Relaxed structures from a DFT study of one NH3 molecule in amorphous GeO2

They can include metastable forms, forms that only their symmetry keeps from distorting, and reference structures, such as a clean host or a free molecule. Many lattices were held, and may come from another functional. Learned potentials proposed many of the starting structures, and made any amorphous part.

A cell of the film with one added NH3 (36 Ge, 3 H, 1 N and 72 O atoms), relaxed in r2SCAN+rVV10:
112
Lattice="11.8712 0.3366 -0.1429 0.3368 11.5012 -0.1644 -0.1429 -0.1642 11.8324" pbc="T T T"
O 8.249 4.369 -0.065
Ge 6.11 9.625 -0.065
H 8.705 9.386 0.076
O 5.504 3.564 0.231
Ge 3.419 8.218 0.154
O 3.084 1.961 0.433
O 10.505 2.758 0.479
Ge 8.901 5.835 0.698
O 5.06 8.395 0.716
O 7.665 1.834 1
Ge 11.835 11.337 0.975
O 10.118 11.662 1.116
O 1.118 3.569 1.266
O 7.62 6.695 1.522
O 2.545 7.536 1.51
O 6.713 10.258 1.503
Ge 6.435 2.956 1.55
Ge 11.296 3.902 1.606
O 10.329 5.366 1.641
Ge 1.904 2.034 1.72
O 0.701 0.755 1.825
O 4.758 5.871 2.111
O 12.009 9.949 2.055
Ge 8.706 1.134 2.234
O 9.207 9.045 2.297
O 5.399 1.924 2.503
O 7.057 4.23 2.592
Ge 6.451 5.866 2.599
Ge 3.495 6.888 2.825
Ge 7.793 10.006 2.814
O 9.238 2.517 3.135
Ge 10.796 9.165 3.059
O 2.689 1.866 3.284
O 11.712 3.482 3.287
O 11.363 7.522 3.324
O 8.32 11.615 3.293
O 2.205 5.976 3.655
O 4.298 8.208 3.688
Ge 4.304 2.311 3.788
O 4.322 4.032 4.214
O 6.61 6.594 4.19
O 7.001 9.402 4.242
Ge 10.426 2.962 4.334
Ge 0.899 6.843 4.45
Ge 5.834 8.15 4.55
O 10.525 10.032 4.572
O 1.585 8.422 4.855
O 9.804 4.387 5.147
O 4.908 1.522 5.255
O 10.833 1.692 5.47
O 7.097 3.468 5.508
Ge 3.786 4.525 5.813
O 3.819 6.272 5.803
O 0.238 6.106 5.913
O 2.133 4.047 6.077
Ge 8.513 4.133 6.3
O 5.504 8.423 6.251
Ge 10.327 9.803 6.298
Ge 5.865 2.521 6.361
Ge 1.628 9.121 6.45
O 2.252 10.747 6.357
O 9.215 8.471 6.64
O 9.717 11.338 6.948
O 4.782 3.747 7.035
Ge 1.025 5.005 7.031
O 8.162 5.687 7.016
Ge 4.255 7.457 7.018
O 11.893 9.456 7.019
Ge 10.094 1.454 7.065
O 9.004 2.818 7.402
O 6.612 1.474 7.536
O 2.818 8.337 7.514
O 2.135 1.658 7.712
O 0.019 3.761 7.743
Ge 8.92 7.112 7.717
Ge 2.833 11.461 7.853
O 11.288 1.494 8.343
O 1.883 5.893 8.28
O 5.012 6.562 8.299
O 4.454 10.893 8.261
Ge 0.721 2.333 8.531
O 10.43 6.699 8.526
O 7.755 7.576 8.945
Ge 7.081 1.88 9.195
O 1.842 11.052 9.262
O 6.448 3.506 9.409
Ge 6.112 7.189 9.5
O 0.794 8.33 9.629
O 4.03 1.648 9.795
Ge 1.549 6.741 9.782
Ge 4.773 0.065 9.937
O 6.51 0.39 9.926
O 8.68 1.882 9.98
O 10.267 4.227 9.979
Ge 10.584 5.947 10.116
O 5.612 8.738 10.086
O 1.252 2.703 10.161
O 3.628 4.229 10.341
H 8.098 8.998 10.312
Ge 1.296 9.834 10.378
Ge 5.388 4.307 10.567
O 3.081 6.973 10.598
Ge 2.923 2.642 10.722
O 0.387 5.807 10.729
O 6.076 5.916 10.72
Ge 9.313 3.147 10.999
H 8.106 10.529 10.978
O 11.786 10.831 11.093
N 7.923 9.535 11.17
O 9.446 6.697 11.258
O 4.974 10.879 11.361
O 2.495 9.585 11.631

A cell of the film (36 Ge and 72 O atoms), relaxed in r2SCAN+rVV10:
108
Lattice="11.8712 0.3366 -0.1429 0.3368 11.5012 -0.1644 -0.1429 -0.1642 11.8324" pbc="T T T"
Ge 5.827 9.552 -0.157
O 8.324 4.35 -0.106
O 2.366 9.644 -0.094
O 5.688 3.468 0.128
Ge 3.193 8.127 0.175
O 10.569 2.683 0.376
O 3.237 2.165 0.491
Ge 8.969 5.803 0.698
O 7.345 9.69 0.659
O 4.816 8.451 0.752
O 7.867 1.81 1.026
Ge 12.005 11.259 0.985
O 1.147 3.549 1.36
O 2.445 7.166 1.417
Ge 6.549 2.864 1.496
O 7.654 6.606 1.537
O 1.045 0.588 1.587
Ge 11.3 3.793 1.552
O 10.44 11.689 1.606
Ge 2.01 2.029 1.73
O 10.332 5.245 1.7
O 4.812 5.693 1.984
O 0.334 9.461 2.11
O 9.408 8.786 2.214
Ge 8.69 0.975 2.338
Ge 7.881 9.634 2.33
O 5.461 1.872 2.438
O 7.157 4.114 2.572
Ge 6.489 5.718 2.568
Ge 3.468 6.592 2.72
O 8.022 11.271 2.905
Ge 10.951 9.102 2.994
O 11.538 3.006 3.113
O 2.78 1.845 3.3
O 11.481 7.458 3.317
O 6.739 9.147 3.539
O 4.169 7.965 3.559
O 8.917 2.075 3.669
O 2.221 5.769 3.679
Ge 4.413 2.278 3.766
O 4.402 3.998 4.212
O 6.536 6.418 4.173
Ge 5.74 7.992 4.336
Ge 10.377 2.732 4.363
Ge 0.985 6.756 4.46
O 10.617 10.033 4.467
O 1.702 8.329 4.841
O 9.878 4.265 5.067
O 5.034 1.492 5.223
O 11.045 1.67 5.59
O 7.1 3.534 5.571
Ge 3.828 4.467 5.813
O 3.869 6.213 5.832
O 0.269 6.043 5.905
O 5.506 8.444 6.016
O 2.169 3.99 6.051
Ge 10.432 9.788 6.2
Ge 8.604 4.102 6.262
O 2.325 10.722 6.345
Ge 5.925 2.497 6.382
Ge 1.736 9.079 6.411
O 9.343 8.432 6.524
O 8.329 5.682 6.94
Ge 4.369 7.464 6.949
O 11.987 9.429 6.936
O 9.813 11.293 6.905
Ge 1.067 4.944 7.013
Ge 10.181 1.413 7.114
O 4.767 3.656 7.054
O 9.052 2.762 7.35
O 2.932 8.322 7.49
O 6.641 1.425 7.56
Ge 9.083 7.103 7.645
O 2.104 1.624 7.739
O 0.054 3.738 7.767
Ge 2.829 11.437 7.87
O 1.941 5.874 8.223
O 5.204 6.657 8.237
O 4.469 10.926 8.289
O 11.294 1.496 8.469
O 10.567 6.671 8.493
Ge 0.736 2.329 8.601
O 7.945 7.545 8.893
Ge 7.088 1.878 9.21
O 6.508 3.543 9.33
O 1.875 10.999 9.301
Ge 6.332 7.2 9.455
O 0.737 8.32 9.546
Ge 1.548 6.753 9.683
O 3.993 1.712 9.773
O 8.707 1.869 9.925
O 10.331 4.203 9.929
Ge 4.741 0.146 9.957
O 5.87 8.773 10.045
O 6.455 0.483 10.063
Ge 10.653 5.923 10.092
O 1.308 2.776 10.202
O 3.738 4.322 10.381
Ge 1.167 9.812 10.359
Ge 5.507 4.335 10.544
O 3.076 7.072 10.488
Ge 2.984 2.757 10.747
O 0.463 5.791 10.69
O 6.172 5.959 10.7
Ge 9.365 3.123 10.933
O 11.671 10.838 11.082
O 9.552 6.646 11.277
O 4.777 10.854 11.33

A cell of the film with one added NH3 (36 Ge, 3 H, 1 N and 72 O atoms), relaxed in r2SCAN+rVV10:
112
Lattice="11.8669 0.0564 -0.0506 0.0564 12.0589 -0.1648 -0.0507 -0.1647 12.2293" pbc="T T T"
N 10.678 11.485 -0.142
Ge 1.837 4.694 0.008
Ge 8.566 6.61 0.017
O 1.696 0.541 0.098
Ge 7.894 3.438 0.222
O 7.638 5.152 0.273
Ge 11.67 7.145 0.271
H 10.157 0.169 0.555
O 10.161 6.271 0.602
O 4.916 7.216 0.599
Ge 6.125 8.469 0.78
O 7.762 7.875 0.945
O 0.935 5.832 0.962
O 2.259 3.356 1.072
Ge 11.293 9.986 1.057
O 3.649 11.256 1.49
Ge 2.032 11.949 1.545
O 7.6 2.788 1.81
O 11.809 8.125 1.88
O 0.813 10.74 1.85
O 5.798 9.441 2.195
O 9.995 10.139 2.22
Ge 2.531 2.854 2.71
Ge 4.332 10.222 2.74
O 1.94 1.192 2.891
O 9.075 0.616 2.97
O 4.272 2.945 2.965
O 3.024 9.11 3.056
Ge 8.068 2.017 3.291
Ge 11.23 7.535 3.467
Ge 9.575 11.162 3.571
O 9.493 7.676 3.662
O 11.594 5.845 3.784
O 2.503 6.513 3.803
O 1.689 3.714 3.987
O 6.575 1.567 4.088
O 4.858 11.208 4.07
O 9.018 3.095 4.308
Ge 2.228 8.181 4.284
O 8.226 10.285 4.279
Ge 5.154 2.554 4.422
Ge 1.328 5.355 4.428
O 0.476 8.463 4.497
O 10.802 11.269 4.84
Ge 8.681 8.685 4.868
O 5.638 4.056 5.201
Ge 4.063 11.944 5.444
O 4.097 1.63 5.487
O 7.168 8.056 5.461
O 2.458 11.293 5.698
O 2.811 8.497 5.906
Ge 9.232 2.951 6.038
O 9.946 8.813 6.093
O 1.42 5.502 6.167
Ge 10.815 10.323 6.355
O 10.42 4.16 6.467
O 9.884 1.452 6.688
Ge 6.534 4.232 6.712
O 7.603 5.631 6.753
Ge 2.205 9.904 6.788
O 7.677 2.923 6.873
O 4.857 11.387 6.876
Ge 6.971 7.257 7.009
O 0.506 10.056 7.121
O 7.406 0.064 7.218
O 5.247 7.049 7.326
O 9.994 11.061 7.73
Ge 8.991 0.454 7.828
Ge 1.468 6.125 7.791
Ge 6.044 11.823 8.031
Ge 11.156 4.053 8.057
O 5.422 4.274 8.058
O 0.59 2.81 8.243
O 7.813 8.186 8.213
O 1.289 7.778 8.343
O 3.152 9.879 8.253
O 11.832 5.597 8.44
O 2.962 5.538 8.495
Ge 4.681 5.817 8.47
O 10.511 8.403 9.011
O 6.194 10.4 9.039
O 5.546 1.115 9.234
O 9.895 3.683 9.242
O 8.761 1.072 9.472
Ge 8.883 8.259 9.593
O 2.336 1.258 9.791
Ge 0.227 8.122 9.77
Ge 0.948 2.305 9.893
Ge 2.748 9.559 9.92
O 5.265 6.305 10.05
Ge 9.837 2.239 10.241
O 1.01 9.658 10.229
O 11.396 1.428 10.363
O 8.552 6.818 10.53
O 8.523 9.738 10.517
Ge 6.873 10.353 10.643
O 3.142 8.049 10.709
O 3.614 10.871 10.705
O 0.952 3.731 10.908
O 0.424 6.774 10.883
Ge 5.897 1.241 10.954
Ge 2.991 0.429 11.196
O 6.667 2.759 11.267
Ge 4.088 6.698 11.296
H 9.942 10.906 11.435
O 5.889 9.228 11.529
H 11.377 11.752 11.53
O 6.879 -0.112 11.554
O 3.242 5.202 11.556
O 4.366 1.308 11.818
O 9.387 2.627 11.888
O 11.025 8.685 11.949

A cell of the film with one added NH3 (36 Ge, 3 H, 1 N and 72 O atoms), relaxed in r2SCAN+rVV10:
112
Lattice="11.8669 0.0564 -0.0506 0.0564 12.0589 -0.1648 -0.0507 -0.1647 12.2293" pbc="T T T"
Ge 1.907 4.67 -0.061
O 11.335 8.945 -0.115
Ge 8.57 6.656 0.018
O 1.686 0.473 0.097
Ge 7.874 3.492 0.119
Ge 11.705 7.113 0.233
O 7.64 5.206 0.305
O 10.172 6.336 0.615
O 5.079 7.152 0.619
Ge 6.166 8.511 0.829
O 1.01 5.843 0.875
O 7.826 7.964 0.933
O 2.274 3.297 0.98
Ge 11.521 9.694 1.457
O 3.659 11.069 1.452
Ge 2.114 11.891 1.51
O 7.67 2.698 1.656
O 11.855 7.988 2.035
O 0.867 10.777 2.024
O 10.07 10.295 2.179
O 5.841 9.426 2.288
Ge 2.627 2.825 2.611
Ge 4.296 10.092 2.784
O 2.09 1.136 2.865
O 4.356 2.915 2.898
O 9.269 0.759 3.098
O 3.13 8.842 3.077
Ge 8.123 2.077 3.207
Ge 9.728 11.27 3.61
Ge 11.329 7.449 3.687
O 9.596 7.724 3.749
O 1.721 3.646 3.848
O 2.515 6.507 3.94
O 6.64 1.555 3.983
O 11.665 5.768 3.96
O 4.653 11.239 4.068
O 8.868 3.304 4.224
O 8.398 10.387 4.348
Ge 5.245 2.553 4.369
Ge 1.444 5.237 4.513
Ge 2.343 8.207 4.549
O 0.542 8.5 4.577
H 1.611 0.488 4.817
O 11.015 11.259 4.833
Ge 8.789 8.768 4.93
O 5.662 4.094 5.115
O 4.287 1.643 5.515
O 7.235 8.198 5.466
Ge 3.937 11.977 5.46
O 2.808 9.664 5.594
N 1.988 0.298 5.758
Ge 9.136 3.024 5.935
H 1.504 11.589 6.042
O 1.492 4.944 6.236
O 10.063 8.855 6.161
H 1.884 1.162 6.307
O 10.463 4.09 6.299
O 9.612 1.385 6.372
O 2.262 7.471 6.371
Ge 10.905 10.384 6.404
Ge 6.471 4.334 6.665
O 7.556 5.724 6.695
O 7.63 3.038 6.869
Ge 6.959 7.355 6.981
O 4.459 11.484 7.036
O 0.68 10.309 7.078
O 7.191 0 7.184
Ge 2.04 9.109 7.17
O 5.226 7.194 7.253
Ge 1.507 6.221 7.519
O 9.953 11.192 7.639
Ge 8.806 0.491 7.665
Ge 11.241 4.137 7.872
O 5.307 4.44 7.967
Ge 5.84 11.833 8.047
O 0.637 2.85 8.142
O 11.827 5.737 8.182
O 7.807 8.247 8.204
O 1.045 7.902 8.319
Ge 4.609 6.001 8.419
O 3.268 9.397 8.398
O 2.884 5.83 8.568
O 9.962 3.766 9.042
O 10.436 8.665 9.133
O 6.065 10.426 9.063
O 5.439 1.176 9.218
O 8.65 1.233 9.262
Ge 8.802 8.352 9.632
O 2.258 1.257 9.745
Ge 0.895 2.346 9.814
Ge 0.141 8.267 9.842
Ge 9.794 2.328 10.042
O 5.219 6.508 9.991
Ge 2.816 9.498 10.088
O 11.328 1.496 10.234
O 1.072 9.723 10.257
O 8.579 6.86 10.53
O 8.377 9.772 10.576
O 3.652 10.944 10.617
Ge 6.756 10.423 10.675
O 1.005 3.782 10.814
O 0.256 6.793 10.787
Ge 5.805 1.329 10.936
Ge 2.93 0.457 11.15
O 3.063 8.084 11.1
O 6.556 2.86 11.237
Ge 4.136 6.714 11.363
O 6.784 -0.018 11.523
O 3.353 5.172 11.573
O 5.791 9.329 11.636
O 9.347 2.817 11.658
O 4.268 1.376 11.798

A cell of the film with one added NH3 (36 Ge, 3 H, 1 N and 72 O atoms), relaxed in r2SCAN+rVV10:
112
Lattice="11.8669 0.0564 -0.0506 0.0564 12.0589 -0.1648 -0.0507 -0.1647 12.2293" pbc="T T T"
Ge 1.895 4.632 -0.009
O 1.71 0.734 0.067
Ge 8.482 6.602 0.059
Ge 7.874 3.432 0.171
Ge 11.627 7.046 0.18
O 7.562 5.14 0.337
O 10.098 6.272 0.616
O 4.882 7.214 0.617
O 0.923 5.783 0.883
Ge 6.058 8.497 0.854
O 7.682 7.858 1.024
O 2.512 3.431 1.115
Ge 11.389 9.652 1.327
O 3.617 11.392 1.378
Ge 1.961 12.022 1.46
O 7.578 2.714 1.738
O 0.656 10.88 1.653
O 11.772 7.978 1.983
O 9.949 10.155 2.13
O 5.562 9.358 2.308
Ge 2.529 2.822 2.745
Ge 4.229 10.421 2.707
O 1.833 1.203 2.876
O 9.072 0.58 2.958
Ge 8.079 1.985 3.232
O 4.264 2.773 3.154
H 4.067 6.216 3.2
O 2.679 9.749 3.173
O 2.159 7.101 3.419
Ge 9.532 11.122 3.539
H 4.373 4.648 3.634
Ge 11.265 7.436 3.652
O 9.514 7.549 3.738
O 1.663 3.837 3.863
N 3.924 5.515 3.928
O 4.776 11.446 4.001
O 6.641 1.476 4.093
O 11.862 5.892 4.141
O 8.184 10.178 4.171
O 8.992 3.09 4.254
Ge 1.818 5.554 4.289
Ge 1.979 8.6 4.267
O 0.223 8.765 4.498
Ge 5.232 2.394 4.57
H 4.39 5.833 4.779
O 10.711 11.26 4.843
Ge 8.656 8.625 4.857
O 5.734 3.935 5.284
O 7.149 7.961 5.438
Ge 4.103 11.897 5.556
O 4.296 1.574 5.802
O 2.733 8.673 5.844
O 2.453 11.446 5.906
Ge 9.28 2.887 5.969
O 2.136 5.776 6.024
O 9.836 8.834 6.147
O 10.478 4.084 6.364
Ge 10.755 10.322 6.364
O 9.913 1.386 6.625
Ge 6.616 4.148 6.805
O 7.655 5.569 6.793
O 5.012 11.08 6.787
O 7.772 2.854 6.905
Ge 2.162 9.985 6.886
Ge 6.977 7.184 7.001
O 0.45 10.045 7.134
O 7.436 -0.013 7.22
O 5.246 6.905 7.257
Ge 1.65 6.131 7.653
Ge 9 0.472 7.826
O 9.999 11.076 7.768
Ge 11.238 4.028 7.942
Ge 6.076 11.681 8.011
O 0.072 5.548 8.129
O 0.689 2.819 8.192
O 5.502 4.211 8.153
O 7.74 8.129 8.235
O 1.352 7.754 8.274
O 3.141 9.905 8.321
Ge 4.725 5.755 8.509
O 3.002 5.514 8.601
O 10.457 8.296 8.948
O 5.54 1.024 9.138
O 6.181 10.324 9.108
O 10.013 3.759 9.183
O 8.729 1.206 9.408
Ge 0.203 8.031 9.638
Ge 8.844 8.202 9.593
O 2.343 1.192 9.711
Ge 0.965 2.253 9.84
Ge 2.68 9.535 9.969
O 5.296 6.365 10.055
Ge 9.864 2.311 10.187
O 0.934 9.563 10.169
O 11.378 1.432 10.264
O 8.497 6.783 10.569
O 8.518 9.648 10.551
Ge 6.916 10.342 10.693
O 0.265 6.667 10.756
O 3.088 8.026 10.761
O 3.509 10.827 10.805
Ge 5.925 1.23 10.85
O 1.021 3.638 10.918
Ge 2.992 0.438 11.161
O 6.679 2.762 11.176
Ge 4.088 6.699 11.292
O 6.928 -0.081 11.496
O 3.272 5.191 11.53
O 4.399 1.31 11.714
O 5.867 9.345 11.671
O 9.409 2.795 11.806
O 11.132 8.667 12.028

A cell of the film with one added NH3 (36 Ge, 3 H, 1 N and 72 O atoms), relaxed in r2SCAN+rVV10:
112
Lattice="11.8669 0.0564 -0.0506 0.0564 12.0589 -0.1648 -0.0507 -0.1647 12.2293" pbc="T T T"
Ge 1.843 4.685 -0.054
O 11.482 9.024 -0.022
O 1.656 0.53 0.137
Ge 8.571 6.649 0.101
Ge 7.891 3.443 0.272
Ge 11.725 7.21 0.252
O 7.691 5.168 0.409
O 4.937 7.192 0.601
O 10.187 6.472 0.725
Ge 6.088 8.496 0.843
O 1.03 5.933 0.886
O 2.164 3.314 0.988
O 7.723 7.897 1.018
O 3.59 11.308 1.538
H 4.567 4.729 1.6
Ge 11.588 9.766 1.552
Ge 1.971 0.087 1.806
O 7.568 2.769 1.852
O 0.784 10.979 2.115
H 3.441 5.761 2.236
O 0.027 7.989 2.207
O 10.058 10.198 2.24
O 5.667 9.378 2.29
N 3.935 4.879 2.388
Ge 2.771 3.071 2.637
Ge 4.23 10.256 2.778
O 1.956 1.435 2.883
O 4.421 2.423 2.935
O 9.24 0.698 3.028
O 2.87 9.18 3.085
H 4.511 5.013 3.223
Ge 8.146 2.027 3.313
Ge 9.658 11.228 3.608
Ge 11.195 7.461 3.718
O 9.464 7.676 3.797
O 2.444 6.602 3.865
O 1.895 3.768 4.024
O 11.606 5.782 3.992
O 4.779 11.199 4.129
O 6.752 1.452 4.205
O 9.014 3.196 4.304
O 8.267 10.37 4.268
Ge 2.167 8.256 4.376
Ge 5.256 2.344 4.452
Ge 1.397 5.336 4.528
O 0.418 8.446 4.72
Ge 8.65 8.787 4.933
O 10.878 11.268 4.885
O 5.615 3.978 5.067
O 7.106 8.226 5.512
Ge 4.09 11.897 5.576
O 4.293 1.569 5.701
O 2.855 8.584 5.941
O 2.452 11.365 5.881
Ge 9.199 3.01 6.034
O 1.657 5.452 6.246
O 9.895 8.896 6.173
Ge 10.825 10.375 6.428
O 10.393 4.2 6.494
Ge 6.463 4.267 6.597
O 7.486 5.698 6.567
O 9.83 1.499 6.675
O 7.635 3.001 6.854
Ge 2.208 9.923 6.902
O 4.929 11.222 6.933
Ge 6.896 7.306 6.989
O 0.502 10.057 7.213
O 7.392 0.089 7.267
O 5.173 7.1 7.318
O 10.015 11.154 7.777
Ge 8.971 0.519 7.86
O 5.351 4.323 7.948
Ge 1.479 6.089 7.851
Ge 11.13 4.035 8.078
Ge 6.055 11.794 8.1
O 0.569 2.796 8.235
O 1.252 7.768 8.282
O 7.751 8.091 8.275
O 3.192 9.8 8.333
O 11.805 5.594 8.407
Ge 4.661 5.853 8.468
O 2.947 5.6 8.676
O 10.438 8.465 9.002
O 6.256 10.392 9.124
O 5.527 1.095 9.285
O 9.884 3.692 9.274
O 8.722 1.138 9.497
Ge 8.834 8.235 9.633
Ge 0.182 8.166 9.671
O 2.334 1.278 9.835
Ge 0.932 2.306 9.894
O 5.28 6.348 10.038
Ge 2.731 9.562 9.998
O 0.985 9.668 10.157
Ge 9.835 2.249 10.291
O 11.392 1.459 10.402
O 8.599 6.787 10.603
O 8.497 9.652 10.631
Ge 6.902 10.373 10.743
O 0.969 3.821 10.797
O 0.215 6.816 10.801
O 3.074 8.039 10.811
O 3.59 10.882 10.759
Ge 5.875 1.252 11.008
Ge 2.951 0.437 11.257
O 6.621 2.79 11.344
Ge 4.097 6.704 11.29
O 6.88 -0.076 11.617
O 3.319 5.18 11.623
O 5.845 9.306 11.636
O 4.339 1.32 11.861
O 9.391 2.709 11.919

A cell of the film (36 Ge and 72 O atoms), relaxed in r2SCAN+rVV10:
108
Lattice="11.8669 0.0564 -0.0506 0.0564 12.0589 -0.1648 -0.0507 -0.1647 12.2293" pbc="T T T"
O 11.376 8.993 -0.102
Ge 1.862 4.717 -0.008
Ge 8.564 6.635 0.001
O 1.706 0.564 0.132
Ge 7.883 3.447 0.219
Ge 11.691 7.187 0.18
O 7.671 5.169 0.307
O 10.174 6.399 0.615
O 4.913 7.242 0.62
Ge 6.122 8.496 0.8
O 0.994 5.95 0.881
O 7.76 7.899 0.928
O 2.214 3.402 1.1
Ge 11.481 9.734 1.473
O 3.627 11.185 1.469
Ge 2.056 11.971 1.56
O 7.56 2.786 1.8
O 0.778 10.867 2.014
O 11.815 8.042 2.09
O 9.98 10.279 2.136
O 5.77 9.395 2.258
Ge 2.554 2.871 2.715
Ge 4.293 10.185 2.754
O 2.038 1.195 2.916
O 4.285 3.026 2.984
O 9.086 0.69 3.087
O 2.947 9.096 3.051
Ge 8.031 2.063 3.303
Ge 9.576 11.204 3.58
Ge 11.202 7.448 3.677
O 9.473 7.684 3.727
O 2.464 6.483 3.787
O 1.665 3.671 3.995
O 11.576 5.767 3.962
O 6.546 1.587 4.103
O 4.802 11.198 4.069
O 8.925 3.199 4.311
Ge 2.234 8.142 4.316
O 8.225 10.305 4.26
Ge 5.131 2.572 4.449
Ge 1.362 5.299 4.493
O 0.485 8.387 4.65
O 10.852 11.199 4.804
Ge 8.643 8.724 4.908
O 5.59 4.058 5.268
O 4.059 1.63 5.479
O 7.123 8.087 5.468
Ge 4.043 11.945 5.457
O 2.444 11.291 5.741
O 2.892 8.506 5.892
Ge 9.203 2.967 6.022
O 9.915 8.837 6.122
O 1.661 5.406 6.205
Ge 10.838 10.326 6.363
O 10.419 4.142 6.46
O 9.842 1.436 6.603
O 7.577 5.636 6.74
Ge 6.52 4.226 6.757
Ge 2.23 9.875 6.803
O 7.672 2.926 6.906
O 4.865 11.393 6.875
Ge 6.922 7.251 6.998
O 0.523 10.006 7.125
O 7.416 0.022 7.224
O 5.204 7.013 7.32
O 10.046 11.11 7.72
Ge 8.994 0.471 7.812
Ge 1.51 6.055 7.81
Ge 6.048 11.819 8.042
Ge 11.143 4.025 8.055
O 5.441 4.274 8.132
O 0.6 2.811 8.249
O 1.294 7.738 8.239
O 7.752 8.178 8.207
O 3.197 9.811 8.254
O 11.821 5.587 8.363
Ge 4.686 5.815 8.521
O 2.967 5.532 8.631
O 10.46 8.447 8.936
O 6.178 10.409 9.068
O 5.551 1.132 9.221
O 9.896 3.679 9.248
O 8.748 1.107 9.441
Ge 0.202 8.147 9.609
Ge 8.848 8.258 9.563
O 2.336 1.278 9.808
Ge 0.937 2.31 9.909
Ge 2.737 9.55 9.92
O 5.279 6.381 10.072
O 0.99 9.655 10.098
Ge 9.836 2.229 10.257
O 11.396 1.443 10.38
O 8.596 6.799 10.508
O 8.497 9.688 10.533
O 0.251 6.806 10.749
Ge 6.886 10.37 10.666
O 3.579 10.867 10.708
O 3.073 8.041 10.758
Ge 5.893 1.257 10.946
O 0.976 3.769 10.891
Ge 2.976 0.429 11.205
O 6.642 2.789 11.268
Ge 4.088 6.727 11.319
O 6.887 -0.081 11.543
O 3.296 5.199 11.581
O 5.86 9.299 11.586
O 4.364 1.298 11.816
O 9.382 2.684 11.882

A cell of the film with one added NH3 (36 Ge, 3 H, 1 N and 72 O atoms), relaxed in r2SCAN+rVV10:
112
Lattice="12.3282 -0.2045 -0.2751 -0.2056 11.8077 -0.1257 -0.2774 -0.1251 11.403" pbc="T T T"
O 7.58 10.116 -0.003
O 10.739 0.104 0.076
O 3.47 6.532 0.198
O 0.968 1.568 0.264
O 7.41 1.309 0.411
O 5.737 8.058 0.374
Ge 7.419 8.461 0.619
Ge 10.075 4.534 0.701
O 11.209 3.213 0.813
O 0.694 10.674 0.89
O 4.601 2.803 1.02
Ge 1.333 9.069 0.975
O 0.824 5.697 1.121
Ge 4.211 7.797 1.19
O 8.546 3.896 1.296
O 3.064 9.147 1.318
Ge 0.257 2.471 1.608
O 10.501 5.984 1.646
Ge 8.009 2.277 1.744
Ge 10.471 0.275 1.823
O 7.971 8.293 2.246
O 10.256 10.415 2.226
Ge -0.149 6.596 2.278
O 0.375 8.269 2.256
O 11.94 1.043 2.432
O 1.544 3.29 2.401
O 9.187 1.231 2.496
Ge 5.041 2.037 2.537
O 4.795 0.283 2.553
O 6.717 2.44 2.898
O 3.072 5.464 2.923
O 4.705 7.532 2.852
Ge 1.667 4.635 3.523
Ge 8.931 7.895 3.647
O 5.917 9.89 3.749
O 4.122 2.792 3.816
O 5.825 5.047 3.759
O 0.319 5.753 3.765
Ge 4.413 6.118 3.844
O 10.638 8.28 3.814
Ge 11.012 10.024 3.752
Ge 4.712 11.148 3.907
O 8.661 6.189 3.973
O 0.421 10.254 4.169
O 3.2 10.349 4.316
O 1.952 0.993 4.517
Ge 7.146 5.716 4.712
O 10.263 11.241 4.779
O 8.301 8.953 4.921
Ge 1.74 11.139 4.909
Ge 2.885 2.405 4.992
O 1.896 3.845 5.08
O 6.218 7.204 5.114
Ge 6.561 8.952 5.088
O 5.502 0.467 5.249
H 0.665 8.446 5.264
O 3.652 6.415 5.415
H 2.152 7.705 5.436
N 1.32 8.038 5.936
O 7.62 4.63 5.988
H 0.872 7.213 6.342
Ge 10.761 -0.154 6.575
O 3.576 2.111 6.569
O 5.931 9.621 6.573
O 1.687 10.827 6.631
O -0.061 0.985 6.836
Ge 5.077 1.201 6.773
O 4.955 4.47 6.922
Ge 4.216 6.061 7.06
O 9.525 0.923 7.229
O 6.496 2.18 7.17
Ge 6.577 3.944 7.246
O 10.554 10.078 7.224
O 3.422 8.434 7.316
Ge 1.867 9.282 7.524
O 1.17 3.425 7.806
O 9.875 3.8 7.821
Ge 5.069 8.735 7.836
O 5.485 7.014 7.854
O 4.591 0.008 7.953
O 2.798 5.764 8.032
Ge 0.581 1.827 8.241
O 0.367 8.641 8.25
O 9.159 6.589 8.332
Ge 9.923 2.145 8.436
Ge 11.463 9.482 8.611
O 7.9 9.115 8.711
O 7.286 4.497 8.754
Ge 2.188 4.357 8.883
Ge 8.995 4.919 8.865
O 1.979 1.143 8.973
Ge 3.239 -0.065 9.107
O 11.531 1.827 9.07
O 2.424 10.128 9.065
O 7.261 -0.012 9.235
O 5.263 9.57 9.355
Ge 8.915 7.897 9.475
O -0.251 11.179 9.589
Ge 6.885 10.176 9.697
O 8.762 2.248 9.76
O 5.783 2.49 9.822
O 10.468 8.663 9.799
O 3.325 3.544 9.935
O 1.051 5.176 9.943
Ge 7.207 1.506 10.097
O 9.714 4.971 10.46
O 3.912 0.56 10.621
Ge 4.259 2.288 10.719
O 8.144 7.334 10.959
O 0.852 7.912 10.959
Ge 1.478 6.272 11.207
Ge -0.147 -0.078 11.361
